{"compound": "Ba2Cu7(AsO4)6", "space_group": "P-1", "method": "r²SCAN+U", "net magnetization [μ_B/atom]": 0.03}
{"compound": "orthorhombic SrCaZn₃ intermetallic", "space_group": "Cmcm, No. 63", "method": "r²SCAN+rVV10", "net magnetization [μ_B/atom]": 0.00}
{"compound": "tetragonal hafnium zirconium antimonide HfZr₂Sb₄", "space_group": "I4̄2d, No. 122", "method": "r²SCAN+rVV10", "net magnetization [μ_B/atom]": 0.00}
{"compound": "orthorhombic thallium barium iron oxide TlBa₂FeO₅", "space_group": "Cmc2₁, No. 36", "method": "r²SCAN+U", "net magnetization [μ_B/atom]": 0.00}
{"compound": "tetragonal Rb₂MgGeTe₄", "space_group": "I4̄2m, No. 121", "method": "r²SCAN+rVV10", "net magnetization [μ_B/atom]": 0.00}
{"compound": "Cu3TaSe2S2", "space_group": "Cmm2", "method": "r2SCAN", "net magnetization [μ_B/atom]": 0.00}
{"compound": "orthorhombic CdSbS₂Cl", "space_group": "Pnma, No. 62", "method": "HSE06+D3", "net magnetization [μ_B/atom]": 0.00}
{"compound": "PdSeO4", "space_group": "C2/c", "method": "HSE06+D3", "net magnetization [μ_B/atom]": 0.00}